- ordered Ga0.75Al0.25As [R3m, rhombohedral], +1.5% uniaxial strain along [1-100]: GGA-PBEsol m_e* 0.04 m_0